DFT results

1. reaction Ru(cyclo[CH2CHCHCHCHCH])(PhEt)* → Ru(PhEt)* + cyclo[CH2CHCHCHCHCH]* on Ru(0001), PhEt: ethylbenzene: rev-vdW-DF2 (remark: this method puts whole depositions too far uphill) Δ_rE for separately adsorbed species -0.79 eV
2. bond scission of adsorbed CH₃CH₂CH that gives CH₃CH₂C* and H* on molybdenum (110): rev-vdW-DF2 (remark: not checked against measurements) Δ_rE for separately adsorbed species -0.74 eV